{"compound": "CsMgAgS2", "space_group": "Cmme", "method": "AM05", "K0 [GPa]": 22}